DFT results

1. zirconium nitride (ZrN) (Fm-3m), hydrostatic tensile loading: r2SCAN (remark: past the first instability in r2SCAN) separation of the zirconium–nitrogen neighbours most extended by the load under a mean linear strain of 8% 2.476 Å, separation of the zirconium–nitrogen neighbours most extended by the load under a mean linear strain of 10% 2.522 Å, separation of the zirconium–nitrogen neighbours most extended by the load under a mean linear strain of 12% 2.568 Å, separation of the zirconium–nitrogen neighbours most extended by the load under a mean linear strain of 14% 2.614 Å, separation of the zirconium–nitrogen neighbours most extended by the load under a mean linear strain of 16% 2.660 Å, separation of the zirconium–nitrogen neighbours most extended by the load under a mean linear strain of 18% 2.706 Å